DFT (PBE) predicts that Sb substituting for Si (next to 4 Si, 1 Ta and 3 Ti) in Ti3TaSi8 (Amm2) (6.25% Sb) has an electronic DOS in a window of about ±0.4 eV centered on the Fermi energy of 0.423 states/eV per atom.
DFT (PBE) predicts that Sb substituting for Ge in GeSi6C (Pm) (1 in 4) (remark: doubtful: it includes the strain energy of another functional's geometry) has a substitutional energy of 0.97 eV.
hybrid DFT (HSE06) gives La2O2Te (I4/mmm) a calculated band-gap energy of 2.88 eV.
PBEsol+D3 predicts that a sheet of tetragonal BiOBr (P4/nmm) (1 layer) has an electron affinity χ of 4.87 eV.